Computed values

With MS1, we obtain for a W-on-Nb substitution (W_{Nb}) in hexagonal RuNbZrC in P-6m2 (1 in every 8 substituted) (remark: doubtful: it includes the strain energy of another functional's geometry) a substitution energy of 0.9 eV.